First-principles data

[HSE06@PBE] Bi2Sb2Se3Te3 in Cm: computed smallest direct gap = 0.496 eV
[LAK] Al2NP in R3m, #160: computed smallest direct gap = 0.255 eV
[GFN1-xTB (tight binding)] elemental silicon in C2/m, #12, (001) biaxial strain, ε = +1.6%: computed smallest direct gap = 0.304 eV [measured: unstrained Si (Fd-3m): smallest direct gap 3.48 eV]
[GW (G₀W₀@PBE)] dolomite-type BaB2SnO6, using the BaB2TiO6 cell parameters: computed smallest direct gap = 6.960 eV
[HSE06@PBE] SnGeSi4N8 in Pm, +2.4% uniaxial strain along [100]: computed smallest direct gap = 4.005 eV
[PBEsol] titanium orthosilicate in Cmmm, #65: computed smallest direct gap = 1.080 eV
[PW91] 3C-SiC in F-43m: computed smallest direct gap = 4.554 eV [measured: smallest direct gap 6.0 eV (3C, 298 K)]
[r²SCAN] Na2YSe2F in Cmmm: computed smallest direct gap = 2.042 eV